Computed values

Calculations on SrBeAsH (space group P3m1) with HSE06 yield a theoretical smallest direct gap of 3.05 eV and a theoretical SOC-corrected band gap of 2.13 eV.
With r2SCAN+rVV10 shifted to the HSE06 gap, we obtain for Cs3La2US6 (space group C2/m, #12) a theoretical absorption edge offset above E_g of 0.03 eV, a lowest photon energy with direct absorption coefficient α_dir ≥ 10 μm⁻¹ of 3.83 eV, an α_direct at λ = 589 nm of 3.4 per μm and a maximum theoretical PV efficiency for a 0.5-micrometer-thick absorber (direct absorption only) of 28.9 %.